## YSc₂Al₃N₆ in No. 12
DFT-PBEsol results
shortest Y–neighbor distance in the first coordination shell: 2.283 Å
maximum first-shell bond length around yttrium: 2.287 Å

## YSc2In2N5 in Cm
DFT-PBEsol results
shortest Y–neighbor distance in the first coordination shell: 2.331 Å
maximum first-shell bond length around yttrium: 2.377 Å

## LaYSc2O6 in Cm
DFT-r2SCAN results
shortest Y–neighbor distance in the first coordination shell: 2.216 Å
maximum first-shell bond length around yttrium: 2.431 Å